Computed values

formula & space group & case & functional & remark & result \\
\hline
monoclinic P21/c HfO2 doped with 12.5% Ti on the cation sites & - & stress-free, Hf28Ti4O64 SQS supercell, one configuration & r2SCAN+rVV10 & not checked against measurements & total energy difference with respect to the polar Pca2_1 polymorph -51.5 meV per formula unit \\
a-SiO2 with an OH site density of 4.1 sites/nm² & - & reaction Ru(C6H6)(chd) → Ru(C6H6)* + chd (Ru(C6H6)(chd) = (benzene)(1,3-cyclohexadiene)ruthenium) at a full inhibitor layer of bis(dimethylamino)dimethylsilane (bound by SiMe2(NMe2)2 + H* → SiC4H12N* + C2H7N; 2.1 per nm²), slab cell with a surface area of 1.45 nm² & r2SCAN+rVV10 & not checked against measurements; from a constrained structure, not a true saddle; includes a rearrangement of the surface; one patch of a glass that a learned potential made; the constraint may raise the top; the products lie above the transition state; the slab has a lower form & energy of the transition state with respect to the separated reactants 2.92 eV; shift of the transition-state energy by the inhibitor, inhibited less uninhibited surface, each at its best site 2.32 eV \\
GaN & - & Be_Ga, spin-polarized, total moment 1 μB at charge state 0 and 0 μB at charge state -1 & DD-r2SCAN & this level is far from its measurements; from an extrapolated curve; such values missed their lab check & Franck–Condon relaxation energy in charge state 0 after a vertical transition from charge state -1 1.05 eV; S (q = 0, from the q = -1 geometry) 27 \\
amorphous-phase InGaZnO4 & - & O atom (bonded to 3 In and 1 Ga; 3.05 Å from the defect) at an O vacancy holding one H (charge -1; as H on metal; the missing O was bonded to 1 In and 3 Zn; nearest metals In at 1.4 Å, Zn at 2.2 Å, Zn at 2.4 Å, Zn at 3.0 Å and In at 3.2 Å) & r2SCAN & such values missed their lab check; a learned potential made the glass; metals trap two of the electrons, and in HSE06 such forms are almost never as stable as charge +1; includes a lasting rearrangement of the glass & ¹⁷O quadrupole coupling constant (C_Q) -2.66 MHz; quadrupole asymmetry parameter η 0.08 \\
LuPtP & P-6m2, #187 & at the r2SCAN equilibrium geometry & PBEsol & the lattice has imaginary phonons at 295 K in one or more functionals & average Fermi velocity 6.83 ×10⁵ m/s \\
BaTiO3 & P4mm, #99 & tetragonal perovskite structure, in shear on (001) along [010], other stresses relaxed & r2SCAN & in r2SCAN the structure is unstable, or nearly so, even before it's strained & normal strain εn across the shear plane at γ = 12.2% 5.0 %; normal strain εn across the shear plane at γ = 13.1% 6.3 %; normal strain εn across the shear plane at γ = 14% 7.7 %; normal strain εn across the shear plane at γ = 15.8% 11.3 %; normal strain εn across the shear plane at γ = 17.5% 15.6 % \\
interstitial C near the interface of SiO2 on the polar faces of 4H-SiC & - & 0.7 Å into the 4H-SiC from interface 2, the C face, (000-1), of 4H-SiC against SiO2, bonded to 1 C + 3 Si at charge +2, bonded to 1 C + 1 H + 2 Si at charge -2 & HSE06 & one site in one model & spin-only total magnetic moment of the supercell, charge state +1 1 μB; nearest-neighbour distance of the C atom (C–C), q = +1 1.454 Å; net atomic charge on the C atom from IAO population analysis, charge state +1 -0.76 e; largest local magnetic moment by Hirshfeld analysis, on C, charge state +1 0.52 μB \\
2H-WSe2 & - & O_Se–V_Se pair, 2H polytype, at the measured lattice, charge 0, atom: Se with 3 W at 2.52 to 2.56 Å and 1 O at 3.21 Å, 3.2 Å from the defect & PBEsol ΔSCF on r2SCAN geometries & such values missed their lab check, which had only other elements & binding-energy shift of the Se 3d photoemission peak from its position in the defect-free material 0.04 eV \\
free-standing (100) slab of antipolar orthorhombic (Pbca) HfO2 with 6 cation layers & - & H2O adsorbed on both surfaces at 4 per 26 Å² each, indexed to lattice parameters 10.0, 5.2 and 5.0 Å & r2SCAN on r2SCAN+rVV10 geometries & the same calculation in r2SCAN+rVV10 missed its lab check & surface energy per unit area (mean of both faces, relative to the crystal and free H2O at 0 K) -0.91 J/m²; E_ads per H2O on the clean slab (negative if exothermic) -1.238 eV \\
amorphous-phase Ga2O3 & - & O atom (bonded to 3 Ga; 3.93 Å from the defect) at interstitial H (charge -1; as a hydroxyl; nearest metals Ga at 2.4 Å, Ga at 2.4 Å, Ga at 2.5 Å, Ga at 2.8 Å and Ga at 3.2 Å) & LAK on r2SCAN geometries & such values missed their lab check; a learned potential made the glass; metals trap two of the electrons, and in HSE06 such forms are almost never as stable as charge +1; includes a lasting rearrangement of the glass & ¹⁷O quadrupole coupling constant (C_Q) 4.89 MHz \\
diamond cubic Si & Fd-3m & In on Si's site next to interstitial Fe, charge +1, spin 2, about Cs symmetry, nucleus: Fe with 9 Si at 2.41 to 2.85 Å and 1 In at 2.77 Å, part of the defect and with the most spin & HSE06 & transition-metal guests' couplings missed their lab check; the orbital term is left out, and may be large & A_iso(⁵⁷Fe) -12.1 MHz; ⁵⁷Fe dipolar hyperfine parameter A_dip (A∥ = A_iso + 2A_dip) 3.08 MHz \\
bare W(110) & - & reaction Mo(C6H6)2 → C12H11Mo* + H* (by C-H scission) at a full inhibitor layer of (dimethylamino)trimethylsilane (bound by SiMe3(NMe2) → SiC5H14N* + ½ H2; 2.0 per nm²), 1.48 nm² cell & optB88-vdW//r2SCAN+rVV10 & not checked against measurements; a structure isn't fully relaxed; the inhibitors move aside, over an unknown barrier & energy of the transition state with respect to the separated reactants 1.25 eV; shift of the transition-state energy by the inhibitor, inhibited less uninhibited surface, each at its best site 4.11 eV \\